Simulation summary

optPBE-vdW run on Zr2ZnAl, (010) film, about 8 Å thick (on the ordered crystal's own axes), with Ga for the outermost Al finished: work function = 3.5 eV
DFT-PBEsol run on ZrCoC (10-10) surface (space group P-62m, #189), d_slab = 20.6 Å finished: work function = 3.1 eV